First-principles data

Crystal; Case; Method; Remark; Δ‡G at 25 °C (greatest increase from the reactants or any preceding local minimum) [kJ/mol]
H2F3⁻-mediated Si–N bond breaking in the Si(NH2)(OH)2-N(SiH3)2 cluster model of silicon nitride in water; 1 M etchant, 3 more waters treated explicitly, associative channel, distinct from the lowest-lying path found; LC-ωPBE-D3(BJ)/SMD//B3LYP-D4; "this method missed its lab check; ωB97M-V's Si-N barriers are far below those from measured etch rates"; 31.6